Calculated properties

Within r²SCAN, an O interstitial in tetragonal Nb2CrB2 (space group P4/mbm) is found to have a binding energy of one added O atom of 2.39 eV, a volume that one added O atom takes up of 5.7 Å³ and a change of the cell's net moment with one O atom added of 1.79 μB.
An O interstitial in hexagonal Hf5Ge3 (space group P6_3/mcm) was studied in r²SCAN, where its binding energy of one added O atom equals 5.47 eV, its volume that one added O atom takes up equals -3.6 Å³ and its change of the cell's net moment with one O atom added equals 0.00 μB.